When the reaction Rh(EtCp)(chd)* → Rh(chd)* + (EtCp)* on Rh(111) precovered with 10.2 H per nm² (1.57 nm² cell, chd: 1,3-cyclohexadiene) is calculated with rev-vdW-DF2 (remark: this method missed its lab check on clean surfaces' barriers; the clean surface's value is doubtful; DFT didn't follow the whole path; the saddle is mainly another motion than the bond's breaking), the transition-state destabilisation relative to the clean surface, both energies referenced to the gas (positive = less stable) is 0.39 eV.
We ran rev-vdW-DF2 on the reaction NH3* → NH2* + H* on Mo(321) precovered with 1.8 acac per nm² (1.67 nm² cell, acac: acetylacetonate) (remark: this method missed its lab check on clean surfaces' barriers; the layer has a lower arrangement that the search missed; the clean surface's cell may differ in width) and found that its transition-state destabilisation relative to the clean surface, both energies referenced to the gas (positive = less stable) is 0.04 eV.
When the reaction N2H4* → 2 NH2* on Ru(10-15) precovered with 1.2 dmpd per nm² (1.69 nm² cell, dmpd: 2,4-dimethylpentadienyl) is calculated with RPBE//rev-vdW-DF2 (remark: the clean surface's cell may differ in width), the transition-state destabilisation relative to the clean surface, both energies referenced to the gas (positive = less stable) is 0.51 eV.
When the decomposition of surface-bound IrF6 to surface-bound IrF5 and F on Ir(211) with 7.3 coadsorbed O atoms per nm² (cell cross-section 1.09 nm^2) is calculated with RPBE//rev-vdW-DF2 (remark: the layer rearranges into a higher form than its reference, and a lower one may exist; it binds differently on the clean surface), the transition-state destabilisation relative to the clean surface, both energies referenced to the gas (positive = less stable) is 2.77 eV.
When SiH3CH3* splitting into CH3* and SiH3* on the (112) facet of tetragonal WSi2, Si-terminated, with 18.5 W per nm² preadsorbed (cell cross-section 1.24 nm^2) is calculated with RPBE//rev-vdW-DF2 (remark: the layer is metastable; only an estimate, as no saddle converged; it binds differently on the clean surface; further bonds break past the saddle), the transition-state destabilisation relative to the clean surface, both energies referenced to the gas (positive = less stable) is -3.71 eV.